Compound & Case & Functional & Thermochemical threshold energy at 0 K [eV] \\
\hline
the gas-phase dissociative ionization e⁻ + HC3N → C2H + CN⁺ + 2 e⁻ & parent molecule: cyanoacetylene & r2SCAN-D4//ωB97X-D3(BJ) & 20.47 \\